According to r2SCAN+rVV10, the etch step *Sr + *OH + HBr(g) → *Sr-Br + H2O(g) (HBr turning OH into H2O, with its Br going to Sr; once the site has reacted with 1 HBr) on clean tetragonal SrTiO$_{3}$(001) with SrO as the outermost layer (periodic surface cell, 1.21 nm² in area) has a Sr-Br distance in the product between the atoms that were meant to bond of 5.27 Å.